Ruthenium substituting for aluminum (Ru_{Al}) in corundum (aluminum(III) oxide) (defect charge of -1) was studied in HSE06, where its radial distance R of the 6 nearest O atoms from Ru equals 2.06 Å and its radial force constant k_r between Ru and each of its 6 nearest O neighbours equals 12.1 eV/Å².